Simulation summary

| Formula | Space group | System | Method | Remark | Workfunction [eV] |
|---|---|---|---|---|---|
| PdIrHf₂ | - | (001)-oriented film, ~9 Å thick, indexed on the ordered crystal's axes | hybrid DFT (HSE06) | - | 4.12 |
| OsAl | - | (110) film, about 11 Å thick, with Fe for the outermost Os | PBEsol+SOC | - | 4.73 |
| L12 Ir₃Nb(311) surface | - | film thickness 3.5 Å | hybrid DFT (HSE06) | - | 4.52 |
| orthorhombic Ni₅Mg(100) surface | Cmmm, no. 65 | film thickness 10.7 Å | DFT (r2SCAN) | - | 4.40 |
| Zn₄Pd₅Pt₄ | - | (110)-oriented film, about 14 Å thick, orientation given in the ordered crystal's axes, with nickel in place of the outermost platinum | hybrid DFT (HSE06) | doubtful | 4.47 |
| Ti3Sb | Pm-3m | (111) surface, 9.5 Å film | DFT (r2SCAN) | - | 4.12 |
| orthorhombic ZrAuInTe₃(010) surface | Cmcm, no. 63 | film thickness 7.5 Å | DFT-PBEsol | - | 4.05 |
| tetragonal Cu₂Au₃(110) surface | I4/mmm, no. 139 | film thickness 4.0 Å | DFT-PBEsol | - | 5.24 |
| orthorhombic NiRu₂Mo(100) surface | Imm2, no. 44 | film thickness 4.1 Å | r2SCAN+rVV10 | - | 4.38 |
| tetragonal Ni₂Mo(001) surface | I4/mmm, no. 139 | film thickness 16.1 Å | DFT (r2SCAN) | - | 4.16 |
| GaAgAuSc | - | (110)-oriented film, ca. 9 Å thick | DFT-PBEsol | - | 4.14 |
| Pd2AuGa2 | P4/mbm | (100) surface, 10.7 Å film | r2SCAN+SOC | - | 4.86 |
| SnGeSe4 | - | Sb substituting for Sn in a sheet, 1 in 4 | revTPSS | - | 5.53 |
| ScZr2N3 | P-3m1 | (10-10) surface, 8.3 Å film | hybrid DFT (HSE06) | - | 3.99 |
| Bi₂SbGaTe₆ | - | P dopant on a Te site (site 5 of 6) in a sheet, 1 of 12 replaced | optPBE-vdW | doubtful | 5.36 |
| monoclinic NbZrO₄(001) surface | C2/m, no. 12 | film thickness 19.2 Å | DFT-PBEsol | doubtful: a missing or small moment may come from starting with too little spin, or none | 2.59 |